Simulation summary

| Formula | Space group | Case | Theory | Ionization energy [eV] |
|---|---|---|---|---|
| Cd4ZnS2Se3 | Imm2 | (100) facet, 4.2 Å slab | optB88-vdW | 5.93 |